DFT results

At the LAK level, BiCs6Sb in P4/mmm shows an energy of mixing from Cs3Sb and Cs3Bi in the Fm-3m structure of 1.152 meV/atom.